Computed values

We ran r²SCAN+rVV10 on the band of the skeletal bend at C bonded to three C and N (mixed with the motion of the slab's own bonds; the lower in wavenumber of 2 such; 3 modes per cell) at the reacting site after the step Si-H* + Mo(NtBu)2(NMe2)2 → Si-Mo(NtBu)2(NMe2)* + HNMe2 on (2×1)-reconstructed Si(100) surface with each dimer atom capped by a single H (1.2 nm² cell) (remark: the product may have lower forms) and found that its lowest harmonic normal-mode frequency within the band is 362 cm-1 and its highest harmonic frequency in the band is 379 cm-1. When a C_S center in 2H-MoS2 (P63/mmc) (net spin 0 μB at charge 0 and 1 μB at charge -1) is calculated with HSE06 (remark: such energies were too low in their lab check), the E_em for electron capture at q = 0 (vertical, if radiative) is 0.53 eV, the E_opt (vertical), electron photoionization to the conduction band from charge -1 is 0.87 eV, the vertical emission energy for radiative hole capture at charge state -1 is 0.47 eV and the Franck-Condon photoionization energy for hole release from charge 0 is 0.81 eV. We ran HSE06 on Ca on Ga's site with added H near the interface of Al2O3 on GaN(0001) (3.3 Å into the GaN from interface 1, the Ga face, (0001), of GaN against Al2O3) (remark: one site in one model; its depth differs with its charge) and found that its spin-only total magnetic moment of the supercell, charge state 0 is 0.00 Bohr magnetons. We ran r²SCAN on the Y_Zr–F_O complex in ZrSiO4 (I41/amd) (in its lowest form at each charge) (remark: not checked against measurements) and found that its lowest principal elastic dipole moment at charge 0 (positive sign: defect expands the lattice) is 9.4 eV, its P_2 (q = 0), elastic dipole tensor eigenvalue with P_1 ≤ P_2 ≤ P_3 (positive for expansion) is 10.9 eV and its P_1 in the 0 charge state (elastic dipole principal values ordered P_1 ≥ P_2 ≥ P_3, positive for dilatation of the crystal) is 14.2 eV. When an ordered monolayer of the sulfonic acid C8H18O3S (R-SO3H → RSO3* + H*, R = octyl, H* on a surface anion) on bare wurtzite ZnO(10-10) (3.98 molecules per nm², 2 per cell) is calculated with BEEF-vdW on rev-vdW-DF2 geometries (remark: not checked against measurements), the reaction energy per molecule relative to the uncoated surface and gas-phase molecules (negative = favorable) is -2.84 eV. We ran B3LYP-D4/C-PCM on the aqueous cleavage of the Mo-O bond of MoO2(OH)-OMoO2OH (a cluster model of MoO3) by HF (6 further explicit waters, etchant at 1 mol/L, a path on which the metal first binds the new group) (remark: this method missed its lab check; the metal has fewer neighbors than in many solids, so may react far more easily than its film; the metal may hold too few waters; ωB97M-V's barriers on metals are below measured ones; forms with a further bridge, which can be much lower, were left out) and found that its Gibbs free energy increase at 25 °C between the two points that define the ωB97M-V barrier is 42.0 kJ mol⁻¹. When an O atom (bonded to 1 In, 1 Ga and 1 Zn; 2.80 Å from the defect) at an O vacancy holding one H (charge -1; as H on metal; the missing O was bonded to 1 Ga and 2 Zn; nearest metals Zn at 1.2 Å, Zn at 1.8 Å, Ga at 1.9 Å, Zn at 3.3 Å and Ga at 3.8 Å) in amorphous InGaZnO4 of low density (5.53 g/cm³) is calculated with HSE06 on r²SCAN geometries (remark: such values missed their lab check; a learned potential made the glass; it may ionize in a larger cell; metals trap two of the electrons, and in HSE06 such forms are almost never as stable as charge +1), the ¹⁷O QCC (C_Q) is 5.69 MHz. When a Sb_Ga center in zinc-blende GaSb (F-43m) (in its lowest form at each charge) is calculated with DD-r²SCAN (remark: not checked against measurements), the trap level E_t − E_v (+2/+1) is 0.26 eV, the pressure coefficient of the (+2/+1) transition level relative to the valence band maximum is 6 meV/GPa and the pressure coefficient of the (+2/+1) transition level relative to the conduction band, as depth below the CBM is 139 meV/GPa. We ran r²SCAN on ZnSe (F-43m) with P on 3.12% of the Se sites (6.9×10²⁰ cm⁻³) (periodic array of neutral dopants, at the undoped r2SCAN lattice, no spin-orbit coupling) (remark: the same calculation in HSE06 missed its lab check) and found that its calculated hole-induced band gap change in the pristine host (jellium model, equal carrier density) is 0.019 eV, its upward shift of the absorption onset energy (pristine host, same hole density, uniform neutralising background) is 0.290 eV, its optical effective mass of the undoped host with the same number of holes in a jellium background is 0.698 m0 and its unscreened plasma energy of the pristine host with as many holes and a uniform compensating background charge is 1.16 eV. When an In atom (bonded to 5 O at 2.01 to 2.21 Å) in amorphous In-Zn-O with In:Zn = 2:1 (defect-free, quenched sample 8) is calculated with r²SCAN (remark: such values missed their lab check, which had only other elements; a learned potential made the glass), the ¹¹⁵In NMR quadrupolar coupling parameter C_Q is 384 MHz and the electric-field-gradient (EFG) asymmetry η is 0.67. When MgZnO2 (Pmc21) with Sb on 6.25% of the Mg sites (1.3×10²¹ cm⁻³) (ordered alloy, periodic array of neutral dopants, at the undoped r2SCAN lattice, site symmetry m, no spin-orbit coupling) is calculated with LAK on r²SCAN geometries (remark: not checked against measurements; another form is close in energy, and other methods may prefer it), the change in energy with doping of the lowest level arising from valence band edge splitting is -0.123 eV, the VBM spectral weight (lowest split component) is 41 %, the doping-induced shift of the second-lowest sublevel of the split valence band edge is 0.078 eV and the spectral weight carried by the second-lowest component of the split valence band maximum is 43 %. We ran PW6B95-D3(BJ)//ωB97X-D3(BJ) on the gas-phase ligand exchange MoI4 + SiH2Cl2 → MoHI3 + SiHCl2I (remark: not checked against measurements) and found that its heat of reaction ΔH at 298 K is 61.7 kJ mol⁻¹. We ran r²SCAN on Ni at the coincidence interface of Rh(111) with cubic (3C) SiC(111) terminated by Si (one solute atom per 0.75 nm², matched at 4:3 surface cells, rotated by 30°, SiC strained by 0.7% and 0.7%) (remark: this method missed its lab check; an idealized interface, with no sites tried inside the SiC; the conductor would break within itself first) and found that its Rice-Wang change in work of separation per solute atom, solute on the Rh fracture surface (negative if embrittling) is -0.11 eV and its change in work of separation per unit area (solute on the Rh fracture surface) is -0.02 J/m2. When an interfacial As dangling bond (two Ga and one As back-bond) in Al2O3 on As-terminated GaAs(001) (1.6 Å into the GaAs from interface 2, the lower As-terminated (001) face of GaAs against Al2O3, total charge 0, reaction: As• + NH3 → As-NH2 + H) is calculated with HISS (remark: one path at one site in one model; the released atom ends up bonded, not free; an end point may not be fully relaxed; more than one step, with one saddle converged; the path dips below its start; the reactants have a lower arrangement; not checked against measurements), the forward activation energy is 0.64 eV. We ran RPBE//rev-vdW-DF2 on the surface reaction CH3CH2I_ads → CH3CHI_ads + H_ads on Mo(110) with 2.7 × 10¹⁴ cm⁻² of preadsorbed CH2CHCH2 (1.12 nm² cell) (remark: the barrier may be too high, as the path starts above the reactants' lowest state; a reactant or product has no intact minimum; further bonds break past the saddle) and found that its forward barrier E_a,fwd, referenced to the adsorbed reactant is 1.26 eV. When an I_i center in TiSi2 (Fddd) (most stable site, I takes a site of Si and pushes that atom out, I next to 5 Ti and 10 Si, host Si displaced off the lattice sites) is calculated with r²SCAN, the closest I-Ti contact is 2.65 Å, the closest I-Si contact is 2.79 Å and the off-centre distance of iodine from the closest ideal silicon site (vacated) is 0.13 Å. We ran r²SCAN on oxygen interstitial (O_i) in a-In-Ga-Zn-O with In:Ga:Zn = 2:1:1 (at a site where it rests at charge 0 as a peroxide ion, with O bonded to In at 2.12 Å, In at 2.22 Å, and O bonded to Zn at 2.01 Å, In at 2.16 Å) (remark: a learned potential made the glass; not checked against measurements, and a related check on crystals missed; a single hole may be bound too weakly; one site in one model) and found that its U_eff is -0.51 eV. We ran B3LYP-D4/C-PCM on the second transition state in the aqueous cleavage of the Si-N bond of Si(SiH3)3-NHSiH3 (a cluster model of silicon-rich nitride) by water (3 further explicit waters, in pure water, associative path; at this point: Si-N breaks and H transfer) and found that its Si(central)–N(leaving) bond length is 1.839 Å and its imaginary frequency magnitude is 586 cm-1. When W on Ge's site in rutile GeO2 (P42/mnm) (charge +2) is calculated with r²SCAN, the W self-force constant along the softest principal axis is 28.2 eV/Å², the on-site force constant of W along the intermediate principal axis is 38.2 eV/Å² and the on-site IFC of W (stiffest axis) is 51.4 eV/Å². We ran LAK on r²SCAN geometries on an O atom (bonded to 2 In and 1 Ga; 2.96 Å from the defect) at an O vacancy (charge +2; the missing O was bonded to 1 In and 2 Ga; nearest metals In at 2.4 Å, Ga at 2.5 Å, Ga at 2.6 Å, Ga at 2.8 Å and Ga at 3.2 Å) in amorphous In-Ga-O with In:Ga = 1:2 (remark: such values missed their lab check; a learned potential made the glass; includes a lasting rearrangement of the glass) and found that its ¹⁷O QCC (C_Q) is 5.63 MHz. When P at a subsurface interstitial site of Si-terminated PtSi(011) (axes b < a < c, 1.3 P atoms/nm², most stable site up to 2.37 Å deep) is calculated with rev-vdW-DF2 (remark: metastable, as a structure with a displaced host atom lies over 1 eV lower), the maximum displacement of the host atoms is 1.15 Å and the host strain energy E_strain is 2.75 eV. We ran r²SCAN on interstitial N near the a-HfO2/a-InGaZn4O7 interface (0.6 Å into the amorphous HfO2 from interface 2, bonded to 3 O at charge +5, bonded to 1 Hf + 1 In + 1 O + 1 Zn at charge -1, Fermi level at the VBM of amorphous InGaZn4O7, against N2 molecules) (remark: one site in one model; includes a wider rearrangement of the stack; the defect moves or rebonds away from this site; not converged with the cell's size; not checked against measurements) and found that its E^f (q = -1) is 5.06 eV. We ran HSE06 on the F_i–Ba_Hf complex in monoclinic HfO2 (P21/c) (charge 0, spin 1/2, about C1 symmetry, nucleus: O with 3 Hf at 2.06 to 2.18 Å and 1 Ba at 2.52 Å, 4.79 Å from the atom with the most spin) (remark: a lower, rearranged state exists) and found that its ¹⁷O HFC principal value A_ii (lowest in magnitude) is -2.67 MHz, its intermediate-magnitude principal value of the ¹⁷O hyperfine tensor is -2.69 MHz, its principal component of A(¹⁷O) with the largest absolute value is -10.0 MHz and its core-polarisation term of the isotropic ¹⁷O HFCC is 1.99 MHz. When Nb–N bond cleavage in NbO(OH)2-NHNbO(OH)2 (a cluster model of an oxidized niobium nitride surface) by HF in aqueous solution (3 further explicit waters, etchant at 1 mol/L, a path on which the metal first binds the new group) is calculated with LC-ωPBE-D3(BJ)/SMD//B3LYP-D4 (remark: this method missed its lab check; includes the metal's uptake of water; the metal may hold too few waters; forms with a further bridge, which can be much lower, were left out), the Gibbs free energy of association of the separated reactants into the reactant complex at 25 °C is -70.1 kJ mol⁻¹, the free energy of the Nb–F bond-forming transition state TS1 relative to the isolated reactants at 25 °C is -58.9 kJ mol⁻¹, the G_rel of the 1st intermediate (intact bond, new metal-bound group other than H2O, T = 25 °C, referenced to separated reactants) is -63.8 kJ mol⁻¹, the Gibbs free energy of the second intermediate (bond intact, new non-water ligand on the metal) relative to the separated reactants at 25 °C is -111.0 kJ mol⁻¹, the Gibbs free energy change from the isolated reactants to the third transition state (coupled Nb-N cleavage and H transfer) at 25 °C is -80.2 kJ mol⁻¹ and the relative Gibbs energy of the post-reaction complex (25 °C, separated reactants as zero) is -157.3 kJ mol⁻¹. We ran r²SCAN on wurtzite GaN co-doped with Ca (16.7% of cation sites) and Sn (16.7% of cation sites) (stress-free, one quasi-random Ga32Ca8Sn8N48 cell, uniform polarization reversal through the layered hexagonal structure) (remark: not checked against measurements) and found that its polarization switching barrier is 325.8 meV per formula unit, its energy of the polarization-reversed state with respect to the starting state, for a fixed dopant arrangement is -1.9 meV per formula unit and its P_sp (half the switching charge along c) is 119.1 μC/cm2. When an O atom (bonded to 2 In and 1 Ga; 3.45 Å from the defect) at an O vacancy (charge +2; the missing O was bonded to 3 Ga; nearest metals Ga at 1.7 Å, Ga at 2.3 Å, Ga at 2.3 Å, Ga at 3.4 Å and Ga at 3.6 Å) in amorphous oxide with a metal composition of In:Ga:Zn = 1:4:1 is calculated with r²SCAN (remark: such values missed their lab check; a learned potential made the glass; the sign means little, as η is near 1), the ¹⁷O QCC (C_Q) is 4.48 MHz and the electric-field-gradient (EFG) asymmetry η is 0.93. We ran optB88-vdW//rev-vdW-DF2 on cyclo[CCHCHCHCH] adsorbed on Al-terminated RuAl(100) precovered with 3.7 I per nm² (1.07 nm² cell) (remark: the same calculation in rev-vdW-DF2 missed its lab check on clean surfaces) and found that its formation energy ΔE_f with respect to gaseous CH4 and H2 is 5.49 eV and its coverage-induced change in adsorption energy from the clean surface (positive if weaker) is 0.26 eV. When AlH2F/NiAl(100) (Al-terminated) is calculated with r²SCAN+rVV10//rev-vdW-DF2 (remark: the same calculation in rev-vdW-DF2 missed its lab check on binding energies), the Gibbs adsorption energy within the harmonic approximation at 200 °C and 10 Pa is -1.66 eV, the Gibbs adsorption energy within the harmonic approximation at 300 °C and 10 Pa is -1.41 eV and the Gibbs adsorption energy within the harmonic approximation at 400 °C and 10 Pa is -1.16 eV. When an O atom (neighbours Ga at 1.95 Å (which has 4 O), Ga at 1.95 Å (4 O), In at 2.25 Å (5 O), Zn at 2.32 Å (4 O); 1.58 Å from the defect) at an O vacancy (charge +2; the missing O was bonded to 1 In, 1 Ga and 1 Zn; nearest metals Ga at 1.9 Å, Zn at 2.1 Å, In at 3.0 Å, In at 3.1 Å and In at 3.4 Å) in amorphous oxide with a metal composition of In:Ga:Zn = 1:2:1 is calculated with r²SCAN (remark: such values missed their lab check; a learned potential made the glass; the structure isn't a minimum in HSE06; includes a lasting rearrangement of the glass; the sign means little, as η is near 1), the ¹⁷O QCC (C_Q) is 3.27 MHz and the electric-field-gradient (EFG) asymmetry η is 0.96. We ran ωB97M-V/C-PCM//B3LYP-D4 on the aqueous cleavage of the Si-P bond of Si(OH)3-PH2 (a cluster model of phosphorus-doped silicon) by HF (3 further explicit waters, etchant at 1 mol/L, an alternative to the lowest path found, direct path with no adduct) (remark: this method missed its lab check) and found that its Δ‡G at 25 °C (greatest increase from the reactants or any preceding local minimum) is 81.0 kJ mol⁻¹. When CH2CH2OH adsorbed on Ru(0001) precovered with hexafluoroacetylacetonate at 1.3 per nm² (1.59 nm² cell, hfac: hexafluoroacetylacetonate) is calculated with rev-vdW-DF2, the minimum bond length from adsorbed-species carbon to surface ruthenium is 2.15 Å, the minimum bond length from adsorbed-species oxygen to surface ruthenium is 2.16 Å, the longest intra-adsorbate C-H bond length is 1.12 Å, the C–C bond distance in the adsorbate is 1.50 Å, the carbon–oxygen bond length in the adsorbate is 1.45 Å and the oxygen–hydrogen bond length in the adsorbate is 0.99 Å. When a Ni_C center in Si2CN4 (Aea2) is calculated with HSE06 (remark: this charge state isn't settled), the shortest Ni–N separation, defect charge -1 is 1.67 Å, the Ni off-site displacement, q = -1 is 0.51 Å, the shortest Ni–N separation, defect charge -2 is 1.67 Å, the Ni off-site displacement, q = -2 is 0.61 Å, the shortest Ni–N separation, defect charge -3 is 1.75 Å and the Ni off-site displacement, q = -3 is 0.65 Å.